First-principles data

r²SCAN + T-matrix and Boltzmann transport run on c-diindium trioxide, Mg interstitial defect, charge +2, no free-carrier scattering, 1e20 defects/cm³ (remark: this method missed its lab check on dopants that give free carriers; the defect's scattering is probably a little low) finished: mean defect scattering rate of 0.5 THz phonons = 0.021 ns⁻¹, mean defect scattering rate of 1 THz phonons = 0.43 ns⁻¹, mean defect scattering rate of 1.5 THz phonons = 3.1 ns⁻¹, mean defect scattering rate of 2 THz phonons = 14 ns⁻¹, mean defect scattering rate of 3 THz phonons = 99 ns⁻¹, mean defect scattering rate of 4 THz phonons = 110 ns⁻¹
ωB97M(2)//PBE0-D3(BJ) run on gas-phase reaction V(O)Me3 → V(O)Me2 + Me finished: bond-breaking enthalpy at 298 K = 260.2 kJ mol⁻¹
transition-state theory on HSE06-D3(BJ)//r²SCAN+rVV10 with a ωB97M-V cluster correction run on β-Si₃N₄(0001) surface with 6.0 NH₂/nm² and 6.0 NH/nm², reaction N-H* + SiH2(NHtBu)2 → N-SiH(NHtBu)2* + H2 (first ligand exchange), 1.50 nm² cell (remark: r2SCAN+rVV10 missed its lab check on barriers; a higher saddle may lie on the way) finished: decadic logarithm of the unimolecular rate constant (s⁻¹) for reaction of the adsorbed complex at 100 °C = -6.0, decadic logarithm of the unimolecular rate constant (s⁻¹) for reaction of the adsorbed complex at 200 °C = -2.2, decadic logarithm of the unimolecular rate constant (s⁻¹) for reaction of the adsorbed complex at 300 °C = 0.3, decadic logarithm of the unimolecular rate constant (s⁻¹) for reaction of the adsorbed complex at 400 °C = 2.0
transition-state theory on rev-vdW-DF2//r²SCAN+rVV10 run on a-HfO₂ (6.7 OH/nm²), reaction [C4H9S]* + Hf(NMe2)4 → NMe2* + [C4H9S]Hf(NMe2)3 (Hf(NMe2)4 = tetrakis(dimethylamido)hafnium) at a full inhibitor layer of butanethiol (bound by BuSH + OH* → C4H9S* + H2O; 3.3 per nm²), less one molecule per cell,, 1.19 nm² cell, gas at 10 Pa (remark: not checked against measurements; from a constrained structure, not a true saddle; one patch of a glass that a learned potential made; the products lie above the transition state; the top may be a constrained point on the way into the layer; with estimated vibrations) finished: log10 of the surface reaction rate constant relative to the adsorbed state, k in s⁻¹, T = 250 °C = 10.3
PBEsol on r²SCAN geometries run on extra Ru atom in OSG (SiCOH) in which one quarter of the bridges are CH₂, charge +3, Fermi level at mid-gap, mean over cells' lowest sites (remark: not checked against measurements; the glass is a bond-switching model; an electronic state is unsure; this method may prefer other sites) finished: insertion energy relative to bulk Ru = 11.98 eV, solution energy with a gas-phase Ru atom as reference = 4.22 eV
r2SCAN meta-GGA run on aluminium (Al) (Fm3̄m), under a constant hydrostatic pressure of 8 GPa, in tension along [100], other stresses relaxed, stress and strain counted from the hydrostatic state (remark: past the first instability in r2SCAN) finished: ΔV/V0 at 17.5% tensile strain = 9.2 %, ΔV/V0 at 20% tensile strain = 10.9 %, ΔV/V0 at 22.5% tensile strain = 12.7 %, ΔV/V0 at 25% tensile strain = 14.5 %, ΔV/V0 at 27.5% tensile strain = 16.2 %, ΔV/V0 at 30% tensile strain = 18.0 %
ωB97M-V/SMD//B3LYP-D4 with no outer waters run on the aqueous conversion of [Bi(NH3)(OH)(H2O)5]²⁺ (distorted pentagonal bipyramidal, singlet) to [Bi(NH3)(OH)(H2O)3]²⁺ (square pyramidal, singlet), balanced by liquid water (remark: not checked against measurements) finished: standard Gibbs energy change (ΔG°, 25 °C) = -9.9 kJ mol⁻¹
HSE06 hybrid DFT run on zincblende SiGe, Ta substituting for Si, an ordered alloy, in its lowest form at each charge (remark: not checked against measurements) finished: isotropic elastic dipole in charge state -1 with the Fermi level at the VBM (positive for lattice expansion) = 6.0 eV
HSE06 hybrid DFT run on Al₀.₂₅Ga₀.₇₅N(0001) with an overlayer of Al₂O₃, Al atom (bonded to 3 O at 1.69 to 1.72 Å; 2.1 Å from the defect's centre; 4.6 Å into the amorphous Al2O3 from the interface at the Ga face (0001) of Al0.25Ga0.75N) at an O vacancy (charge +2; 4.8 Å into the amorphous Al2O3 from the interface at the Ga face (0001) of Al0.25Ga0.75N) in a stack (remark: one small model of the interface; the glass has partly ordered; includes a wider rearrangement of the stack) finished: ground-state intrinsic atomic orbital (IAO) charge on the aluminum atom = 1.46 e
r2SCAN meta-GGA run on a-InGaZnO₄ cooled at a rate of 3 × 10¹² K/s, O atom (bonded to 2 In and 2 Ga; 3.16 Å from the defect) at interstitial H (charge -1; as a hydroxyl; nearest metals Ga at 2.4 Å, Ga at 2.5 Å, Zn at 2.5 Å, Ga at 2.6 Å and In at 2.7 Å) (remark: not checked against measurements; a learned potential made the glass; metals trap two of the electrons, and in HSE06 such forms are almost never as stable as charge +1; includes a lasting rearrangement of the glass; without the cell's charged background, about 0.2 eV higher per unit of positive charge; with the core hole its sign may differ) finished: initial-state chemical shift of the O 1s binding energy from its mean in the defect-free film = -0.11 eV, initial-state O 1s core-level binding energy shift relative to the same atom in the defect-free structure = 0.15 eV
r2SCAN meta-GGA run on monoclinic (P21/c) HfO2 with Ta on 3.12% of the cation sites and N on 1.56% of the anion sites, stress-free, one quasi-random Hf31TaO63N cell (remark: not checked against measurements) finished: short lattice constant of the pseudocubic cell = 5.110 angstrom, bpc (apc ≤ bpc ≤ cpc) = 5.175 angstrom, longest pseudocubic axis = 5.296 angstrom
HSE06 hybrid DFT run on C (Fd-3m), F on C's site, charge 0, spin 3/2, about C3v symmetry, nucleus: C with 4 C at 1.53 to 1.55 Å, 2.31 Å from the atom with the most spin, mean of 3 alike (remark: a state with opposed spins is lower; not HSE06's ground state) finished: smallest-magnitude principal component of the carbon-13 HFC tensor = 15.2 MHz, principal ¹³C hyperfine coupling constant of intermediate magnitude = 15.2 MHz, largest-magnitude principal component of the carbon-13 HFC tensor = 20.8 MHz, core spin-polarisation contribution to the ¹³C Fermi contact term = -1.48 MHz